DFT results

the gas-phase reaction CoCp2 + Si(OCH3)(OSiH3)3 → Co(CH3O)Cp + Si(OSiH3)3(cyclo[CHCHCHCHCH]), second reactant: a molecular model of a methoxy group; surface modeled: silica by r²SCAN-D4//ωB97X-D3(BJ) (remark: not checked against measurements; another of the model's groups binds in the highest saddle, which may lie too low; spin-contaminated) -> transition-state enthalpy at 298 K (relative to the separated reactants, doublet path, step 1 of 2) 138.0 kJ/mol
gas-phase ligand exchange Ir(EtCp)(CO)2 + AlH3 → IrH(CO)2 + AlH2(EtCp) by PBE0-D3(BJ)//ωB97X-D3(BJ) (remark: not checked against measurements; one step's saddle wasn't found in DFT) -> transition-state enthalpy at 298 K (relative to the separated reactants, singlet path, step 1 of 2) 19.1 kJ/mol
the gas-phase ligand exchange Ir(Me-amd)(CO)2 + AlH3 → IrH(CO)2 + AlH2(Me-amd), Me-amd: N,N'-dimethylacetamidinate by PBE0-D3(BJ)//ωB97X-D3(BJ) (remark: not checked against measurements; one step's saddle wasn't found in DFT; part of the path wasn't followed, so the barrier may be higher) -> transition-state enthalpy at 298 K (relative to the separated reactants, singlet path, step 1 of 2) -108.2 kJ/mol
O-atom transfer Pt(PF3)3(g) + N2O(g) → PtO(PF3)3(g) + N2(g) by PW6B95-D3(BJ)//ωB97X-D3(BJ) (remark: the same calculation in ωB97M-V missed its lab check on activation energies; strong spin-orbit coupling is left out; a far lower saddle may exist) -> transition-state enthalpy at 298 K (relative to the separated reactants, triplet path, step 2 of 2) 230.0 kJ/mol
gas-phase reaction Si(OCH3)3(CH2CH2CH3) + Si(OH)(OSiH3)3 → Si(OH)(OCH3)2(CH2CH2CH3) + Si(OCH3)(OSiH3)3, second reactant: a molecular model of a lone silanol; surface modeled: silica by PW6B95-D3(BJ)//ωB97X-D3(BJ) (remark: not checked against measurements; one step's saddle wasn't found in DFT) -> transition-state enthalpy at 298 K (relative to the separated reactants, singlet path, step 1 of 2) 42.7 kJ/mol
the gas-phase oxygen transfer Cu(hfac) + N2O → CuO(hfac) + N2, hfac: hexafluoroacetylacetonate by r²SCAN-D4//ωB97X-D3(BJ) (remark: the same calculation in ωB97M-V missed its lab check on activation energies; DFT didn't confirm the whole path; a far lower saddle may exist) -> transition-state enthalpy at 298 K (relative to the separated reactants, triplet path, step 2 of 2) 65.8 kJ/mol
gas-phase exchange Mo(CH2CHCH2)Cp(CO)2 + Al(CH3)2Cl = MoCpCl(CO)2 + Al(CH2CHCH2)(CH3)2 by PW6B95-D3(BJ)//ωB97X-D3(BJ) (remark: not checked against measurements; one step's saddle wasn't found in DFT) -> transition-state enthalpy at 298 K (relative to the separated reactants, singlet path, step 1 of 2) 90.3 kJ/mol
gas-phase reaction Ru(EtCp)(dmpd) + Si(NH2)4 → Ru(dmpd)(NH2) + Si(NH2)3(cyclo[C(CH2CH3)CHCHCHCH]), second reactant: a molecular model of an amino group; surface modeled: silicon nitride; dmpd: 2,4-dimethylpentadienyl by PBE0-D3(BJ)//ωB97X-D3(BJ) (remark: not checked against measurements; another of the model's groups binds in the highest saddle, which may lie too low; a lower saddle may exist) -> transition-state enthalpy at 298 K (relative to the separated reactants, singlet path, step 1 of 2) 179.8 kJ/mol